DFT results

compound  space group  case  method  remark  result
monoclinic TaNb₂C₃  C2/m  neutral missing Nb atom (site 1 of 3), 36-atom cell  DFT (r2SCAN)  -  density of states N(E) averaged over approximately EF ± 0.4 eV 0.294 states/eV per atom
tetragonal GdCuOSe  P4/nmm  substitutional Sb impurity at the Se site, 1 in 8  DFT (r2SCAN)  doubtful  total magnetic moment per cell 56.33 Bohr magnetons; highest spin magnetic moment among all atomic sites 6.914 Bohr magnetons